{"formula": "Hg3ZnSe2Te2(11-20) surface", "sg": "R3m, No. 160", "case": "film thickness 4.4 Å", "xc": "HSE06 hybrid DFT", "VBM depth below vacuum [eV]": 5.77}